At the PW6B95-D3(BJ)//ωB97X-D3(BJ) level, the gas-phase protolysis MoHCp(CO)3 + HI → MoHI(CO)3 + CpH (remark: the same calculation in ωB97M-V missed its lab check on activation energies) shows an activation enthalpy at 298 K (from separated reactants, singlet path) of 128.9 kJ/mol. At the ωB97M-V//ωB97X-D3(BJ) level, the gas-phase protolysis MoO2(acac)2 + (CH3)3CNH2 → MoO2((CH3)3CNH)(acac) + Hacac (Hacac: acetylacetone (enol), acac: acetylacetonate) (remark: this method missed its lab check on activation energies; the saddle lies below the separated products) shows an activation enthalpy at 298 K (from separated reactants, singlet path) of 12.3 kJ/mol. According to ωB97M-V//ωB97X-D3(BJ), SiBrI3 + HI → SiI4 + HBr (gas-phase protonolysis) (remark: this method missed its lab check on activation energies) has an activation enthalpy at 298 K (from separated reactants, singlet path) of 178.5 kJ/mol. According to ωB97M-V//ωB97X-D3(BJ), the vapor-phase conversion of IrCl(CO)3 into IrH(CH3)Cl(CO)3 via CH4 oxidative addition (remark: this method missed its lab check on activation energies) has an activation enthalpy at 298 K (from separated reactants, singlet path) of 138.5 kJ/mol. According to PBE0-D3(BJ)//ωB97X-D3(BJ), the gas-phase abstraction Si(OCH3)4 + O → Si(OCH2)(OCH3)3 + OH (remark: the same calculation in ωB97M-V missed its lab check on activation energies) has an activation enthalpy at 298 K (from separated reactants, triplet path) of -16.4 kJ/mol. According to PBE0-D3(BJ)//ωB97X-D3(BJ), Al(CH3)2Cl + CH3CH2OH → Al(CH3CH2O)(CH3)Cl + CH4 (gas-phase protonolysis) (remark: the same calculation in ωB97M-V missed its lab check on activation energies) has an activation enthalpy at 298 K (from separated reactants, singlet path) of -33.8 kJ/mol. According to r2SCAN-D4//ωB97X-D3(BJ), the vapor-phase ligand metathesis of Rh(CH2CHCH2)3 with Zn(C2H5)2 giving Rh(CH2CHCH2)2(C2H5) and Zn(CH2CHCH2)(C2H5) (remark: not checked against measurements; the saddle lies below the separated products; part of the path wasn't followed, so the barrier may be higher; a lower saddle may exist) has an activation enthalpy at 298 K (from separated reactants, singlet path) of 32.4 kJ/mol. According to PBE0-D3(BJ)//ωB97X-D3(BJ), the gas-phase ligand exchange SiH(N(CH3)2)3 + Al(CH3)3 → SiH(CH3)(N(CH3)2)2 + Al(N(CH3)2)(CH3)2 (remark: not checked against measurements; a lower saddle may exist) has an activation enthalpy at 298 K (from separated reactants, singlet path) of 25.5 kJ/mol.